[PBEsol ΔSCF on r²SCAN+rVV10 geometries] clean α-Al2O3(0001), surface Al atom (bonded to 3 O, and to O of the adsorbate; 0.4 Å above the adsorbate-free surface's top heavy atom) beside reacted HCOOH (split into CHO2 (on Al) and H (on O)), surface coverage 0.73 nm⁻² (remark: other products may be lower): Al 2p3/2 binding energy shift relative to the substrate peak = -0.46 eV